Computed values

compound & space group & system & theory & remark & average electron effective mass [m_e] \\
\hline
monoclinic Sc$_{3}$In$_{2}$AlN$_{6}$ & C2/m, #12 & +1.5% biaxial strain in the (001) plane & PBE & - & 0.59 \\
monoclinic PtBrCl & Cc, #9 & +1.5% biaxial strain in the (010) plane & rev-vdW-DF2 & - & 0.60 \\
cubic CsRbO & F-43m, #216 & -0.5% biaxial strain in the (001) plane & PBEsol & - & 0.33 \\
monoclinic AlB$_{5}$P$_{6}$ & Cm, #8 & +0.8% uniaxial strain along [100] & PBE & doubtful & 0.32 \\